Computed values

formula, symmetry, system, theory, result
ordered Mg0.8Cd0.2O, "Immm, orthorhombic", "(010) face, film thickness 6.5 Å", DFT-LDA, ⟨d_NN⟩ 2.105 Å; slab thickness d between the centres of the outermost atoms 4.596 Å; minimum atomic pair distance r_min 2.045 Å
Ga5N2P2As, R3m, "(11-20) surface, 5.4 Å film", DFT-LDA, ⟨d_NN⟩ 2.071 Å; slab thickness d between the centres of the outermost atoms 4.557 Å; minimum atomic pair distance r_min 1.846 Å
Ti2HgSn, "Pmmm, orthorhombic", "(110) face, film thickness 9.7 Å", GGA-PBEsol, ⟨d_NN⟩ 2.865 Å; slab thickness d between the centres of the outermost atoms 8.029 Å; minimum atomic pair distance r_min 2.832 Å
MgZn4SeTe4, "Imm2, orthorhombic", "(100) face, film thickness 4.4 Å", GGA-PBE, ⟨d_NN⟩ 2.561 Å; slab thickness d between the centres of the outermost atoms 3.390 Å; minimum atomic pair distance r_min 2.397 Å
ZrMo2O8, P-3m1, "sheet, 2 layers", r2SCAN+D3(BJ), ⟨d_NN⟩ 1.783 Å; vertical height h between the lowest and highest atoms 12.95 Å; average interlayer spacing 6.021 Å
CsFe2As2, I4/mmm, "(101) surface, 3.6 Å film", GGA-PBEsol, ⟨d_NN⟩ 2.560 Å; slab thickness d between the centres of the outermost atoms 2.696 Å; minimum atomic pair distance r_min 2.298 Å
HfZrCN, "P4/mmm, tetragonal", "(110) face, film thickness 6.9 Å", GGA-PBE, ⟨d_NN⟩ 2.252 Å; slab thickness d between the centres of the outermost atoms 4.789 Å; minimum atomic pair distance r_min 2.181 Å
MoPt2-type VNi2, -, "(001) face, film thickness 15.0 Å", GGA-PBEsol, ⟨d_NN⟩ 2.479 Å; slab thickness d between the centres of the outermost atoms 13.67 Å; minimum atomic pair distance r_min 2.474 Å
lanthanum(III) chloride (LaCl3), -, "(0001) slab, ~9 Å thick, outermost Cl replaced by F", GGA-PBE, ⟨d_NN⟩ 2.601 Å; vertical height h between the lowest and highest atoms 9.065 Å; nearest-neighbor distance between a substituted site and the rest of the film 2.443 Å
MoPBr, P63mc, "sheet, 4 layers", PBE+D3(BJ), ⟨d_NN⟩ 2.492 Å; vertical height h between the lowest and highest atoms 21.94 Å; average interlayer spacing 6.170 Å
cobalt aluminide (CoAl), -, "(110) slab, ~10 Å thick, outermost Al replaced by Ga", GGA-PBE, ⟨d_NN⟩ 2.443 Å; vertical height h between the lowest and highest atoms 8.426 Å; nearest-neighbor distance between a substituted site and the rest of the film 2.483 Å
TaGe2, -, "(0001) film, about 9 Å thick, with W for the outermost Ta", GGA-PBEsol, ⟨d_NN⟩ 2.576 Å; vertical height h between the lowest and highest atoms 7.114 Å; nearest-neighbor distance between a substituted site and the rest of the film 2.489 Å
HfSnO4, Cmmm, "(010) surface, 10.4 Å film", GGA-PBE, ⟨d_NN⟩ 2.035 Å; slab thickness d between the centres of the outermost atoms 9.610 Å; minimum atomic pair distance r_min 1.984 Å
Rb2PdC2, "P-3m1, trigonal", "(11-20) face, film thickness 10.7 Å", r2SCAN meta-GGA, ⟨d_NN⟩ 2.089 Å; slab thickness d between the centres of the outermost atoms 8.251 Å; minimum atomic pair distance r_min 1.265 Å
ordered Zr0.5Ti0.5Si, "Pmn2_1, orthorhombic", "(010) face, film thickness 13.5 Å", GGA-PBE, ⟨d_NN⟩ 2.523 Å; slab thickness d between the centres of the outermost atoms 11.97 Å; minimum atomic pair distance r_min 2.417 Å
diindium tritelluride (In2Te3), "R-3m, rhombohedral", "two-dimensional structure, 2 monolayers", PBE+D3(BJ), ⟨d_NN⟩ 2.928 Å; vertical height h between the lowest and highest atoms 16.29 Å; average interlayer spacing 9.385 Å